Compound, Space group, Case, Method, Remark, Result
tetragonal VW2GeSi5, "I4mm, No. 107", -, PET-OMat-S (machine-learned potential), -, compression modulus 189 GPa
rhombohedral Pb2STe, "R3m, No. 160", "Sn substituting for Pb (7-fold site), 1 out of 14", LDA, -, computed maximum bandgap in the neighbourhood of the Fermi energy 0.925 eV; computed E_gap (HOMO-LUMO) 0.925 eV
W2Se3Te, P1, "As substituting for Se (site 6 of 6), 1 in 12", HSE06+D3(BJ), -, computed maximum bandgap in the neighbourhood of the Fermi energy 0.997 eV; computed E_gap (HOMO-LUMO) 0.000 eV
triclinic TaNbW4, "P-1, No. 2", -, PET-OMAD-S (machine-learned potential), -, VRH shear modulus G 91.79 GPa; polycrystalline Young's modulus (Hill) 245.1 GPa; highest Γ-point phonon frequency of the simulation cell 242.1 cm⁻¹; mixing enthalpy with respect to Cmcm TaW2 and Cmcm NbW2 1.077 meV/atom; ν_H 0.335; aggregate compressional wave velocity V_P 4.642 km/s
Ti3Cu2, I4/mmm, -, r²SCAN, -, computed band gap 0.0 eV
tetragonal RbNaS, "P4/nmm, No. 129", "Ag substituting for Na, 1 out of 8", r²SCAN, -, cell parameter a 4.656 Å; lattice parameter c 7.563 Å; average bond length at the dopant site (4 nearest neighbors) 2.753 Å; change in cell volume per atom -1.346 %
monoclinic LuHOSe, "P21/m, No. 11", "(010) facet, 7.8 Å thick layer", r²SCAN, -, computed band gap 3.1 eV
Sn2Si9C, P3m1, "neutral Sn vacancy (next to 4 Si), 36-atom cell, from the pure elements", PBEsol, -, formation energy E_f 0.9 eV
TaMo2Si4, Amm2, -, PBEsol, -, average DOS within approximately ±0.4 eV of the Fermi level 0.295 states/eV per atom; mixing enthalpy with respect to I4/mmm Mo3Si4 and I4/mmm Ta3Si4 -0.088 meV/atom
cubic CdO, "Pm-3n, No. 223", "(110) facet, 8.8 Å thick layer", HSE06, -, avg. NN distance r_NN 2.124 Å; film thickness (nucleus to nucleus) 6.561 Å; shortest interatomic distance 2.022 Å
monoclinic TiPt3SSe7, "Cm, No. 8", "Sb substituting for Pt (site 3 of 3), 1 out of 6", LDA, -, computed E_gap (HOMO-LUMO) 0.000 eV
tetragonal W4Mn, "I4/m, No. 87", "(100) facet, 10.3 Å thick layer", r²SCAN, -, average DOS within approximately ±0.2 eV of the Fermi level 0.641 states/eV per atom; electron spin polarization in an energy window around E_F -0.50 %; maximum spin magnetic moment on a single atom 3.652 μ_B
Pd4Cu5, I4/mmm, -, PBEsol, -, compression modulus 182 GPa
GeSb2Te4, Pbam, -, optB88-vdW, -, computed E_gap (HOMO-LUMO) 0.000 eV
tetragonal Y5Te, "P4/mmm, No. 123", -, r2SCAN+D3(BJ), -, average DOS within approximately ±0.2 eV of the Fermi level 1.472 states/eV per atom
trigonal Nb2Ru, "P-3m1, No. 164", -, PET-OMAD-S (machine-learned potential), -, atomic volume 16 Å3/atom
Ta2W2S7Se, Cm, "sheet, 1 layer", HSE06+D3(BJ), doubtful: it includes the strain energy of another functional's geometry, E_form -0.9 eV atom⁻¹
monoclinic BaZnP, "C2/m, No. 12", "(010) facet, 12.5 Å thick layer", r²SCAN, -, avg. NN distance r_NN 2.597 Å; film thickness (nucleus to nucleus) 10.86 Å; shortest interatomic distance 2.233 Å
tetragonal Li2HgSiSe4, "I-42m, No. 121", "(100) facet, 11.4 Å thick layer", EV93, -, conduction band minimum below the vacuum level 3.3 eV
monoclinic NaO2Br, "P21/c, No. 14", "(010) facet, 11.3 Å thick layer", PBEsol, -, conduction band minimum below the vacuum level 2.8 eV
trigonal Nb3V2C2N3, "P3m1, No. 156", "neutral missing N atom (next to 3 Nb and 3 V), 40 atoms per supercell", PBEsol, -, average DOS within approximately ±0.4 eV of the Fermi level 0.518 states/eV per atom
RhCo8, I4/mmm, "neutral Rh-on-Co antisite (next to 11 Co and 1 Rh), 27-atom cell, Rh-rich", PBEsol, -, formation energy E_f 0.3 eV
monoclinic Mg2Zn2STe3, "Pm, No. 6", "neutral missing Zn atom (site 2 of 2), 32 atoms per supercell", DD-PBE0, "doubtful: a hybrid seldom loses a moment, so this one has probably kept a false state from its start", computed maximum bandgap in the neighbourhood of the Fermi energy 2.111 eV; total spin magnetic moment of the cell 0.000 μ_B; maximum spin magnetic moment on a single atom 0.000 μ_B
monoclinic Pt2Cu5, "C2/c, No. 15", "(001) facet, 13.6 Å thick layer", MEAM (force field), -, specific surface energy 1.9 J/m^2